First-principles data

compound	case	functional	remark	stable charge state q at E_F = E_V (Si₀.₇₅Ge₀.₂₅) [e]	stable charge state at the CBM of Si₀.₇₅Ge₀.₂₅ [e]
Co on Si's site near the interface of pseudomorphic Si0.75Ge0.25 on Si(001)	2.1 Å from interface 1 on the Si₀.₇₅Ge₀.₂₅ side, site with 4 Si neighbors	r²SCAN	one site in one model; shallow levels aren't counted	0.00	-1
interstitial H at the interface between SiO₂ and Si₀.₇₅Ge₀.₂₅(110) strained to the Si lattice	on the a-SiO₂ side, 0.4 Å from interface 1, bonds to Si: 1 at charge +1, 1 at charge -1	TASK	one site in one model; shallow levels aren't counted; its rebonding leaves an atom further out short of a bond	1	-1